formula; space group; system; theory; volume [Å³/atom]
calcium metavanadate (CaV₂O₆); C2/m; +1% axial strain in the [001] direction; SevenNet-l3i5 (machine-learned potential); 16
cubic perovskite calcium hafnium oxide; Pm3̄m; -; AM05; 14